| crystal | symmetry | case | functional | remark | result |
|---|---|---|---|---|---|
| RhNi3Se8 | P-3m1 | freestanding sheet, thickness 1 layer | r2SCAN-L | - | electronic DOS in a window of about ±0.2 eV centered on the Fermi energy 0.410 states/eV per atom |
| Mg2WPd9 | P4/mmm | - | WC | - | electronic DOS in a window of about ±0.4 eV centered on the Fermi energy 0.681 states/eV per atom |
| LaTiGe | P4/nmm | (100) surface, 6.2 Å film | GGA-PBEsol | - | electronic DOS in a window of about ±0.2 eV centered on the Fermi energy 1.220 states/eV per atom; spin polarization P close to the Fermi level -10.92 %; maximum spin magnetic moment on a single atom 0.309 Bohr magnetons |
| IrInO4 | P2_1/c | - | GGA-PBEsol | - | computed Eg 0.00 eV |
| Ca2RuRhO6 | C2/m | - | HSE | - | computed Eg 0.00 eV |
| ordered Ta0.5Nb0.5C | R3m | neutral carbon vacancy (site 1 of 2), 28-atom supercell, referenced to the pure elements | PET-OMAD-S (machine-learned potential) | - | defect formation energy 1.21 eV |
| TiCoAs | Pnma | (0 1 0) surface, 7.3 Å thick film | HSE | - | computed Eg 0.00 eV |
| Bi2STeCl2 | P3m1 | oxygen on the chlorine site (site 1 of 2), 1 out of 8 | HSE06+D3(BJ) | doubtful: a missing or small moment may come from starting with too little spin, or none | computed widest DOS gap near the Fermi level EF 0.983 eV; net magnetic moment of the simulation cell (spin only) 0.000 Bohr magnetons; maximum spin magnetic moment on a single atom 0.000 Bohr magnetons |
| Ta3NbW2Ru2 | Pmm2 | neutral niobium antisite on the tungsten site, supercell size: 32 atoms | r²SCAN | - | average nearest-neighbor outward relaxation at the defect site 0.014 Å; largest displacement magnitude among host-lattice atoms 0.017 Å |
| Ti3Ir2Ge3 | P-62m | (10-10) surface, 6.1 Å thick film | r2SCAN+SOC | - | γ_surf 2.11 J/m2 |
| Mg3Ag2Ga9 | C2/m | (1 0 0) surface, 12.0 Å thick film | HSE | doubtful: it includes the strain energy of another functional's geometry | γ_surf 0.75 J/m2 |
| CsKPdH6 | F-43m | - | r²SCAN | - | Hill shear modulus 5.34 GPa; Hill Young's modulus EH 14.26 GPa; ΔE_mix vs. Fm-3m K2PdH6 and Fm-3m Cs2PdH6 20.43 meV per atom; VRH Poisson's ratio 0.336; polycrystalline longitudinal elastic wave velocity vl 2.724 km s⁻¹; isotropic aggregate VS 1.355 km s⁻¹ |
| Sc3AlO | Pm-3m | neutral interstitial boron, supercell size: 40 atoms | r²SCAN | - | electronic DOS in a window of about ±0.4 eV centered on the Fermi energy 0.606 states/eV per atom |
| AuGa | Pnma | (1 1 0) surface, 6.2 Å thick film | HSE | - | electronic DOS in a window of about ±0.2 eV centered on the Fermi energy 0.235 states/eV per atom |
| LaPtGe2 | P2_1/m | aluminum on the germanium site (3-fold site), 1 out of 16 | GGA-PBEsol | - | electronic DOS in a window of about ±0.4 eV centered on the Fermi energy 0.402 states/eV per atom |
| Au4In | C2/m | neutral Au vacancy, 30-atom cell | HSE | - | electronic DOS in a window of about ±0.4 eV centered on the Fermi energy 0.252 states/eV per atom |